Calculated properties

gaseous MoOCl(OEt), name: chloro(ethoxo)oxomolybdenum by B2GP-PLYP-D3(BJ)//ωB97X-D3(BJ) (remark: not checked against measurements) → vertical IE 8.21 eV, adiabatic ionisation energy 7.83 eV, vertical EA 1.30 eV, EA (adiabatic) 1.47 eV, vertical detachment energy of the anion 1.59 eV
gaseous SiF, name: fluorosilylidyne radical by B2GP-PLYP-D3(BJ)//ωB97X-D3(BJ) (remark: not checked against measurements) → vertical IE 7.44 eV, vertical EA 0.70 eV, vertical detachment energy of the anion 0.85 eV
gaseous InH2(NEt2), name: (diethylamido)dihydridoindium by r2SCAN-D4//ωB97X-D3(BJ) (remark: not checked against measurements) → vertical IE 7.57 eV, adiabatic ionisation energy 6.92 eV, EA (adiabatic) 0.60 eV, vertical detachment energy of the anion 1.22 eV
gaseous Ni(MeCp)(allyl), name: (allyl)(methylcyclopentadienyl)nickel by ωB97M-V//ωB97X-D3(BJ) (remark: not checked against measurements; the double hybrid and the other functionals disagree) → vertical IE 6.84 eV, vertical detachment energy of the anion 1.14 eV
gaseous AlMe3(OH2), name: aquatrimethylaluminium by PBE0-D3(BJ)//ωB97X-D3(BJ) (remark: not checked against measurements) → vertical IE 8.85 eV, adiabatic ionisation energy 7.91 eV
gaseous SnF4(OMe2), name: (dimethyl ether)tetrafluorotin by r2SCAN-D4//ωB97X-D3(BJ) (remark: not checked against measurements) → vertical IE 11.41 eV, adiabatic ionisation potential (AIP) for forming the cation as weakly bound fragments 10.12 eV, vertical EA 0.44 eV, AEA (anion consists of loosely bound fragments) 1.89 eV, vertical electron detachment energy of the weakly bound anionic fragment complex 4.04 eV
gaseous CHFClI, name: chlorofluoroiodomethane by CCSD(T)//ωB97X-D3(BJ) → vertical IE 9.99 eV, adiabatic ionisation energy 9.91 eV
gaseous Ta(NtBu)(OH), name: (tert-butylimido)(hydroxo)tantalum by ωB97M-V//ωB97X-D3(BJ) (remark: not checked against measurements; spin-contaminated) → vertical IE 6.83 eV, adiabatic ionisation energy 6.71 eV, vertical EA 0.64 eV, EA (adiabatic) 0.96 eV, vertical detachment energy of the anion 1.40 eV
gaseous MoCl(NMe2), name: chloro(dimethylamido)molybdenum by r2SCAN-D4//ωB97X-D3(BJ) (remark: not checked against measurements) → vertical IE 7.54 eV, adiabatic ionisation energy 6.79 eV, vertical EA 0.47 eV
gaseous AlH3(NHMe2), name: (dimethylamine)trihydridoaluminium by CCSD(T)//ωB97X-D3(BJ) (remark: not checked against measurements) → vertical IE 9.95 eV, adiabatic ionisation energy 8.75 eV
gaseous MoO(OMe), name: methoxooxomolybdenum by ωB97M-V//ωB97X-D3(BJ) (remark: not checked against measurements) → vertical IE 7.76 eV, adiabatic ionisation energy 7.61 eV, vertical EA 0.97 eV, EA (adiabatic) 1.05 eV, vertical detachment energy of the anion 1.08 eV
gaseous AlBr3(C2H4), name: tribromo(ethylene)aluminium by CCSD(T)//ωB97X-D3(BJ) (remark: not checked against measurements) → vertical IE 10.40 eV, adiabatic ionisation energy 9.76 eV, vertical EA 0.13 eV, EA (adiabatic) 1.96 eV, vertical detachment energy of the anion 3.16 eV
gaseous HfF4(AsH3), name: (arsine)tetrafluorohafnium by ωB97M-V//ωB97X-D3(BJ) (remark: not checked against measurements) → vertical IE 11.46 eV, adiabatic ionisation potential (AIP) for forming the cation as weakly bound fragments 9.61 eV, EA (adiabatic) 0.22 eV, vertical detachment energy of the anion 1.43 eV
gaseous La(NH2), name: amidolanthanum by B2GP-PLYP-D3(BJ)//ωB97X-D3(BJ) (remark: not checked against measurements; not a one-electron transition, so may not be a spectrum's first strong band) → vertical IE 5.38 eV
gaseous InHF2, name: difluorohydridoindium by B2GP-PLYP-D3(BJ)//ωB97X-D3(BJ) (remark: not checked against measurements) → vertical IE 12.71 eV, adiabatic ionization energy (rearranged cation) 8.84 eV, vertical EA 0.21 eV, EA (adiabatic) 1.51 eV, vertical detachment energy of the anion 2.56 eV
gaseous SiMe3(dmp), name: (3-dimethylaminopropyl)trimethylsilane by r2SCAN-D4//ωB97X-D3(BJ) (remark: not checked against measurements) → vertical IE 7.83 eV, adiabatic ionization energy (rearranged cation) 7.09 eV
gaseous Sc(SH)2, name: bis(sulfanyl)scandium by ωB97M-V//ωB97X-D3(BJ) (remark: not checked against measurements) → vertical IE 7.16 eV, adiabatic ionisation energy 6.77 eV, vertical EA 1.36 eV, EA (adiabatic) 1.46 eV, vertical detachment energy of the anion 1.47 eV
gaseous GeH(CF3), name: hydrido(trifluoromethyl)germanium by PBE0-D3(BJ)//ωB97X-D3(BJ) (remark: not checked against measurements) → vertical IE 9.88 eV, adiabatic ionisation energy 9.28 eV, vertical EA 1.65 eV, EA (adiabatic) 1.76 eV, vertical detachment energy of the anion 1.85 eV
gaseous GeH3(NEtMe), name: (ethylmethylamino)germane by r2SCAN-D4//ωB97X-D3(BJ) (remark: not checked against measurements) → vertical IE 7.99 eV, adiabatic ionisation energy 7.38 eV
gaseous Sn(OH)3, name: trihydroxotin by CCSD(T)//ωB97X-D3(BJ) (remark: not checked against measurements) → vertical IE 9.00 eV, adiabatic ionisation energy 8.02 eV, vertical EA 2.29 eV, EA (adiabatic) 3.05 eV, vertical detachment energy of the anion 3.68 eV
gaseous Si(NCO)3, name: tris(isocyanato)silicon by PBE0-D3(BJ)//ωB97X-D3(BJ) (remark: not checked against measurements) → vertical IE 8.70 eV, adiabatic ionisation energy 7.35 eV, vertical EA 1.81 eV, EA (adiabatic) 2.71 eV, vertical detachment energy of the anion 3.64 eV
gaseous i-C3F7I, name: heptafluoro-2-iodopropane by r2SCAN-D4//ωB97X-D3(BJ) (remark: this method's mean absolute error is over its lab check's limit) → vertical IE 10.22 eV
gaseous SbOCl3, name: trichlorooxoantimony by CCSD(T)//ωB97X-D3(BJ) (remark: not checked against measurements) → vertical IE 10.99 eV, adiabatic ionisation energy 10.33 eV, vertical EA 1.59 eV, EA (adiabatic) 2.88 eV, vertical detachment energy of the anion 4.00 eV
gaseous SbMe3, name: trimethylantimony by PBE0-D3(BJ)//ωB97X-D3(BJ) (remark: not checked against measurements) → vertical IE 8.30 eV, adiabatic ionisation energy 7.78 eV